Computed values

Within r²SCAN+rVV10, a surface Ag atom (bonded to 12 Ag; 2.3 Å below the surface's top heavy atom; one of 16 alike) of bare Ag(111) slab is found to have a smallest bond length d(Ag–Ag) of 2.87 Å and a maximum bond distance r_max(Ag–Ag) of 2.88 Å.